Computed values

1. ScInAl2N4 (Aem2): TPSS (remark: doubtful: it includes the strain energy of another functional's geometry) formation energy -1.08 eV per atom
2. InGa2YN4 (P-42m): DFT (PBE) formation energy -0.50 eV per atom
3. fluorite-type PtSn2 (Fm-3m): MS2 formation energy -0.53 eV per atom
4. ordered Ge0.2Si0.8C (Cm): DFT (PBE) (remark: doubtful: it includes the strain energy of another functional's geometry) formation energy 0.36 eV per atom
5. Hf2ZrGeO8 (Pmm2): MACE-MPA-0 (machine-learned potential) formation energy -3.03 eV per atom
6. NiSnSb2 (R3m): DFT (PBEsol) formation energy 0.11 eV per atom
7. cadmium tin nitride (R3m): DFT (PBE) formation energy 0.40 eV per atom
8. FeCoB2 (P2_1/m): DFT (PBE) formation energy -0.37 eV per atom
9. cubic hafnium(IV) oxide: DFT-LDA formation energy -3.96 eV per atom [measured: HfO2 (phase not stated): formation enthalpy = -1113 kJ/mol (298 K)]
10. GdBSiO5 (P3121): PBE+U formation energy -3.38 eV per atom
11. NiPdSi2 (Pmc2_1): PET-OMat-S (machine-learned potential) formation energy -0.49 eV per atom
12. ordered Sc0.5Al0.5N (R-3m), R-3m ordered phase, 12% dissimilar pairs: r2SCAN meta-GGA formation energy -1.76 eV per atom
13. Al3B3N4As2 (P3m1): rev-vdW-DF2 formation energy -0.15 eV per atom
14. Sr2TiTaO6 (P4/mmm): DFT (PBEsol) formation energy -3.17 eV per atom
15. AuCuSn2 (P-3m1): LAK (remark: doubtful: it includes the strain energy of another functional's geometry) formation energy 0.07 eV per atom
16. VCoAs (Pnma): DFT (PBE) formation energy -0.43 eV per atom
17. ordered Cd0.2Zn0.8Se (I-4m2): DFT (PBEsol) formation energy -0.64 eV per atom
18. ordered Ge0.5Sn1.5C3 (Cm): WC (remark: doubtful: it includes the strain energy of another functional's geometry) formation energy 0.79 eV per atom
19. Nb2TiMoS8 (Cm): MACE-MPA-0 (machine-learned potential) formation energy -0.76 eV per atom
20. ErCr7O12 (Im-3): PBE+U formation energy -2.39 eV per atom
21. SnBiSbTe4 (I-4m2): DFT (PBEsol) formation energy -0.09 eV per atom
22. Fe2CoNi (P4/mmm): DFT (PBEsol) (remark: doubtful: it includes the strain energy of another functional's geometry) formation energy 0.03 eV per atom
23. Ba2TiMoO6 (Fm-3m): DFT-LDA formation energy -3.17 eV per atom
24. BaAlS2F (P4/mmm): DFT (PBEsol) formation energy -2.08 eV per atom